First-principles data

1. SiO$_2$ (nitrided) on SiC (4H polytype, polar planes), Al on Si's site with added H (charge 0; 1.5 Å into the 4H-SiC from the interface at the Si face (0001) of 4H-SiC; nearest its centre are C at 0.9 Å, H at 2.0 Å and Al at 2.0 Å) in a stack: PBEsol on HSE06 geometries (remark: atoms' shifts narrowly missed their lab check; one small model of the interface) initial-state C 1s XPS shift produced by the defect at a single atomic site 0.9 Å from its center -0.05 eV, initial-state Si 2p XPS shift produced by the defect at a single atomic site 2.0 Å from its center 0.06 eV, defect-induced initial-state Si 2p binding-energy shift averaged over 2 atoms 2.1 Å from the defect center 0.10 eV, defect-induced C 1s BE shift without final-state effects (one atom 3.0 Å from the defect center, lower signed value of the 2 site types there) -0.44 eV, defect-induced initial-state C 1s binding-energy shift for one atom 3.0 Å from the defect center (higher-valued of 2 site types at that distance) -0.36 eV, initial-state C 1s XPS shift produced by the defect at a single atomic site 3.1 Å from its center -0.49 eV